Calculated properties

formula	symmetry	theory	remark	m_e* [m₀]
triclinic Sn2PdTeS4Se	P1	DFT (r2SCAN)	doubtful	0.74
NaLi2Sb	R3m	DFT (LDA)	-	0.14
hexagonal BaPdO3	P63/mmc	DFT-PBEsol	-	0.96
rhombohedral CdScSbTe	R3m	hybrid DFT (HSE06)	-	0.50
tetragonal AgScSnO4	I-4	MS1	-	0.56
Mn2GeTe4	I-42m	TASK	-	0.46
rhombohedral NaOsF6	R-3	DFT (r2SCAN)	doubtful	5.75
GeHf2C3	P3m1	DFT (LDA)	doubtful	0.55
rhombohedral CdInPSe	R3m	DFT (r2SCAN)	-	0.08
tetragonal ordered Ga0.2Al0.8Sb	I-4m2	DFT (LDA)	-	0.14
YAgSSe	R-3m	hybrid DFT (HSE06)	-	0.32
monoclinic LaY2F3At6	Cm	HSE06+D3(BJ)	doubtful	0.46
tetragonal Rb2HfBrI5	I4mm	DFT (r2SCAN)	doubtful	1.13
rhombohedral Ga3AlP3Sb	R3m	DFT (r2SCAN)	-	0.18
hexagonal SrLiAs	P63/mmc	PBEsol+D3(BJ)	-	0.39
orthorhombic Cs2Li4BiSb	Pmm2	r²SCAN+D3(BJ)	-	0.23